Computed values

compound & space group & case & functional & remark & calculated band gap E$_g$ [eV] & measured \\
\hline
RuWCN & P$\bar{6}$m2 & pressurized to 12 GPa & GGA-PBE & - & 0.0 & - \\
Cd$_3$MnAs$_2$I$_2$ & P3m1 & AFM, alternating (10$\bar{1}$0) planes & HSE06 & - & 0.7 & - \\
Au3Cu3Sn2 & P-6m2 & -1% biaxial strain in the (0001) plane & r²SCAN & - & 0.0 & - \\
CoWP & Pnma & +2.4% (001) biaxial strain & GGA-PBE & - & 0.0 & - \\
ordered ZnS$_{0.5}$Te$_{0.5}$ & P3m1 & shear strain of +2.25% between the [1$\bar{1}$00] and [11$\bar{2}$0] directions & RPBE+D3 & - & 0.4 & unstrained ZnS0.5Te0.5 (alloy): band gap = 2.36 eV \\
marcasite-type ruthenium diphosphide & Pnnm & +3% biaxial strain parallel to (100), zero out-of-plane strain & r²SCAN & - & 0.6 & unstrained RuP2 (Pnnm): optical gap = 1.0 eV (ceramic, 298 K, approximate, sintered, diffuse reflectance) \\
W6ZnSiSe6 & P-6 & +1.5% uniaxial strain along [0001] & GFN1-xTB (tight binding) & - & 0.0 & - \\
AlBP$_2$ & P$\bar{6}$m2 & pressurized to 1.5 GPa & LDA & - & 0.0 & - \\
Ga$_2$AlPAs$_2$ & Cm & +2% (001) biaxial strain & GW (G0W0 from PBE) & - & 1.7 & - \\
Ge2InSbTe5 & Cm & on the lattice of Ge2BiSbTe5 & HSE06 & - & 0.5 & - \\
LiAg2Sn & P4/mmm & - & GGA-PBEsol & - & 0.0 & - \\
Y$_3$Sc$_2$Al$_2$N$_7$ & R3m & -1% (0001) biaxial strain & r²SCAN & - & 0.5 & - \\
rutile hafnium dioxide & - & - & r2SCAN+D3(BJ)-ATM & - & 4.5 & HfO2 (phase not stated): band gap = 6.0 eV (gate oxide) \\
CdSnO$_2$ & P4/nmm & - & revPBE & - & 1.0 & - \\
Mg4ZrN4 & P-43m & +1.5% biaxial strain in the (001) plane & GGA-PBEsol & - & 2.2 & - \\
antifluorite lithium telluride & - & pressurized to 2 GPa & GGA-PBEsol & - & 3.4 & - \\
LaYCu$_2$Sb$_4$ & P4mm & - & r²SCAN & - & 0.0 & - \\
PdMn & P4/mmm & - & LAK & - & 0.0 & - \\
In$_2$Ga$_3$AsN$_4$ & P1 & ε_[001] = +1.6%, uniaxial & HSE06@PBE & - & 1.1 & - \\
Ge$_2$SbAsTe$_5$ & P3m1 & - & GW (G0W0 from PBE) & doubtful: the step to a band edge, which was taken from another method's bands, may not hold here & 0.2 & - \\
rhombohedral potassium niobium oxide & R3m & ε_[11$\bar{2}$0] = +2%, uniaxial & HSE06@PBE & - & 3.9 & - \\
BaCaZr$_2$O$_6$ & I$\bar{4}$2m & - & HSE06@PBE & - & 5.5 & - \\
ferroelectric LiNbO3 & R3c & - & r²SCAN & - & 4.0 & band gap = 4.0 eV (trigonal) \\
wurtzite ZnO & P63mc & +1.5% biaxial strain in the (0001) plane & HSE06@PBE & - & 2.4 & unstrained ZnO (hexagonal, P63mc): band gap = 3.3 eV \\